First-principles data

ordered Cd$_{0.2}$Hg$_{0.4}$Mg$_{0.4}$S$_{0.8}$Se$_{0.2}$ (Imm2) | r2SCAN+D3(BJ) (remark: doubtful: it includes the strain energy of another functional's geometry) | ΔE$_{mix}$ vs. Imm2 Cd$_3$Mg$_2$S$_4$Se and Imm2 Hg$_3$Mg$_2$S$_4$Se: 5.528 meV per atom
ordered Cd$_{0.4}$Hg$_{0.2}$Mg$_{0.4}$S$_{0.8}$Se$_{0.2}$ (Imm2) | r2SCAN+D3(BJ) (remark: doubtful: it includes the strain energy of another functional's geometry) | ΔE$_{mix}$ vs. Imm2 Cd$_3$Mg$_2$S$_4$Se and Imm2 Hg$_3$Mg$_2$S$_4$Se: 1.057 meV per atom